DFT-r2SCAN gives HfSi5C6 in P3m1 a conduction-band effective mass of 1.30 m_0.

rSCAN predicts that CrMoN2 in P-6m2 (remark: not the ground state) has a DOS within ~0.2 eV of E_F of 0.620 states/eV per atom, a ⟨v_F⟩ of 2.565 10⁵ m/s, a spin polarization ratio near the Fermi energy of 58.13 % and a largest local magnetic moment (spin contribution) of 1.473 Bohr magnetons.

CHGNet 0.3.0 (machine-learned potential) predicts that Ca2Pd2Ge in Fdd2 (+1% biaxial strain in the (100) plane) has an average volume per atom of 21.9 Å3/atom.

DFT-PBEsol gives bcc Fe in Im-3m a lattice constant a of 2.793 Å, a crystal density of 8.514 g/cm^3 and a mean nearest-neighbour distance of 2.419 Å. Measurements on Fe (Im-3m) find a = 2.87 Å (α) and a density of 7.9 g/cm³ (α bcc).

DFT-r2SCAN gives zinc-blende SiGe a Hill shear modulus of 63.48 GPa, a Young's modulus (Voigt–Reuss–Hill average) of 148.2 GPa and a single-crystal elastic constant C44 of 76.38 GPa.

DFT (LDA) gives rock-salt InAs a bulk modulus B of 76 GPa. When it is measured, the bulk modulus is 40.6 GPa (6-coordinate, high-pressure phase).

PET-OMat-S (machine-learned potential) predicts that the platinum nickel silicide PtNi5Si3 in Amm2 (remark: doubtful: it relaxed to a cell whose proportions differ from the given one's by over 8%) has an average volume per atom of 12.0 Å3/atom.

DFT (LDA) gives CdSnS2 in R3m (-0.75% uniaxial strain along [1-100]) (remark: doubtful: the gap is so narrow that the bands may be inverted) an orientationally averaged effective hole mass (harmonic average) of 0.212 m_0.

PET-OMat-S (machine-learned potential) gives HfZrO4 in P-4m2 (at 9 GPa) (remark: without LO-TO splitting) an ω_max(Γ) of 671 cm⁻¹.

DFT-PBEsol predicts that the hafnium vanadium oxide HfV3O8 in Pmmm (+4.5% (001) biaxial strain) has a magnetization M of 0.25 μ_B/atom.

PET-OMat-S (machine-learned potential) predicts that Cu2ZnZrS4 in I-4 has a single-crystal elastic constant C44 of 26.48 GPa.

SevenNet-l3i5 (machine-learned potential) predicts that Sr6SnGeO2 in Pmma (Pmma chemical order, 67% hetero-pairs) has a formation energy from the elements of -1.47 eV/atom.